- ZrAgGe (space group I4/mmm): SCAN density of states within about 0.2 eV of the Fermi level 0.265 states/eV per atom
- vanadium molybdenum germanide V2MoGe2 (space group P4/mbm), +1% equibiaxial strain in (110): GGA-PBEsol density of states within about 0.2 eV of the Fermi level 0.942 states/eV per atom, energy relative to the unstrained cell 2.368 meV/atom, mean in-plane stress, positive in tension 2.906 GPa
- C2 N5 Nb6 Ti1 (space group Imm2): r²SCAN density 7.728 g/cm³, mean distance to the nearest neighbour 2.182 Å, lattice constant a 3.119 Å, lattice constant b 4.399 Å, lattice constant c 21.91 Å, mean distance from the Ti site to its 6 nearest neighbours 2.168 Å
- calcium silver zinc silicide CaAgZnSi2 (space group F222), ordered I-4m2 structure: r²SCAN lattice constant a 5.914 Å, lattice constant b 5.921 Å, lattice constant c 10.50 Å, density 4.867 g/cm³, mean distance to the nearest neighbour 2.583 Å
- Cd4 S1 Se1 Te2 (space group Aem2): Stillinger-Weber (force field) bulk modulus 49 GPa
- cesium iron iodide CsFeI3 (space group P63/mmc), FM: WC magnetic moment 0.80 μB per atom
- silver aluminum gallium telluride Ag2AlGaTe4 (space group I-4): PET-MAD-S 1.6+D3(BJ) (machine-learned potential) formation energy -0.37 eV per atom
- C8H8Br4 (space group P21/c): PBEsol+D3 calculated smallest direct gap 3.465 eV
- HgZr2Mo (space group P4/mmm): WC (remark: doubtful: it includes the strain energy of another functional's geometry) formation energy -0.32 eV per atom
- Be4 Hg2 Se3 Te3 (space group P3m1): GW (G0W0@HSE06) calculated band gap 0.89 eV
- cesium yttrium manganese chloride CsYMnCl6 (space group P-31m): r²SCAN magnetic moment 0.56 μB per atom
- face-centered cubic Ar: r2SCAN+D4 volume 37.6 Å³ per atom
- Cl7 I1 Mo2 O2 (space group P1), -0.75% equibiaxial strain in (100): HSE calculated smallest direct gap 1.240 eV
- chromium boride CrB (space group Cmcm), under +4.5% shear between [001] and [100]: PBEsol+DMFT largest lasting moment of a d shell in the paramagnet 0.231 μB, largest instantaneous moment of a d shell 1.871 μB, mass enhancement of the quasiparticles 1.257
- titanium indium arsenide Ti4InAs3 (space group P63/mmc): GGA-PBEsol volume 17.8 Å³ per atom
- Gd-Cu-Zn-Ag compound Gd6Cu2ZnAg3 (space group I4mm): r²SCAN elastic constant C13 58.23 GPa, elastic constant C33 85.38 GPa, elastic constant C44 32.01 GPa, largest spin moment on one atom 7.336 μB, Poisson's ratio (Hill average) 0.349, longitudinal speed of sound in a polycrystal 3.334 km/s
- nickel cobalt silicide Ni2CoSi (space group F-43m): MACE-MPA-0 (machine-learned potential) (remark: without LO-TO splitting) highest zone-center phonon 279 cm⁻¹
- magnesium indium selenide MgIn2Se4 (space group Fd-3m): MACE-MPA-0+D3(BJ) (machine-learned potential) energy relative to the R-3m structure 20.83 meV/atom
- Hg2Cd3Te5 (space group R3m), -1% biaxial strain in the (11-20) plane: r²SCAN energy relative to the unstrained cell 1.595 meV/atom, mean in-plane stress, positive in tension -0.654 GPa
- PbZnOTe (space group P63mc): MACE-MPA-0 (machine-learned potential) shear modulus (Hill average) 15.16 GPa, Young's modulus (Hill average) 40.52 GPa, elastic constant C11 76.72 GPa, elastic constant C12 42.83 GPa, elastic constant C13 25.00 GPa, elastic constant C33 49.42 GPa
- SrCaSn2O6 (space group P4/mmm), on the lattice of BaCaSn2O6: GGA-PBEsol calculated band gap 1.20 eV
- C22H32Se4 (space group P-1), constrained to the C22H32S4 lattice: PBEsol+D3 (remark: doubtful) electron effective mass 3.41 electron masses
- Cl2 Fe2 O4 Sr3 (space group I4/mmm): r²SCAN formation energy -2.38 eV per atom
- Co-Fe-Ni compound CoFe6Ni7 (space group P4/mmm): MEAM (force field) volume 11.4 Å³ per atom